Computed values

With DFT (PBEsol), we obtain for SbTeSe3 (P21/m) (at 6 GPa) an average volume per atom of 23.8 Å³/atom. Calculations on C3N (Cmmm) with optPBE-vdW yield a formation energy per atom of -0.10 eV per atom. Calculations on GdCuSi (P6₃/mmc, #194) (-3% biaxial strain in the (10-10) plane) with DFT (PBEsol) yield an electronic density of states near the Fermi level (within about 0.2 eV) of 0.332 states/eV per atom, a spin polarisation of the electronic states near the Fermi level of 47.15 %, a maximum atom-resolved spin moment of 6.814 Bohr magnetons, an elastic strain energy of 21.71 meV per atom and a mean biaxial stress (tension positive) of -6.450 GPa. Calculations on Ca2CuF8 (C2/m) (+2% biaxial strain in the (010) plane) with hybrid DFT (HSE06) yield a calculated bandgap energy of 1.05 eV. With hybrid DFT (HSE06), we obtain for LaNi₂Ga (P6₃/mmc, #194) a calculated bandgap energy of 0.00 eV. With DFT (r2SCAN), we obtain for Hg3PbS2Se2 (Cmm2) a ρ of 7.443 g/cm³, a nearest-neighbor distance averaged over all atoms of 2.617 angstrom, an a-axis length of 8.571 angstrom, a unit cell dimension b of 9.751 angstrom, a lattice parameter c of 5.504 angstrom and a Pb-site bond length averaged over the 4 nearest neighbours of 2.875 angstrom. With rVV10, we obtain for TaPt₃Se₈ (C2/m, #12) a formation energy per atom of -0.39 eV per atom. With hybrid DFT (HSE06), we obtain for Pb2WTiO6 (C2/m) an average volume per atom of 12.4 Å³/atom.